Calculated properties

r²SCAN run on interstitial H at the Σ5 (310)[001] symmetric tilt grain boundary in θ-CuAl2, one solute atom per 0.91 nm² (remark: not checked against measurements) finished: Rice-Wang embrittlement energy per solute atom, signed negative for embrittlers and positive for cohesion enhancers, solute at its lowest-energy site on either fracture surface = -0.78 eV, W_sep(segregated) − W_sep(clean), solute at the lowest-energy site on either fracture surface = -0.14 J m-2, solute segregation energy to the free surface of CuAl₂, interstitial bulk reference, most favourable site on either fracture surface (negative favours segregation) = -0.75 eV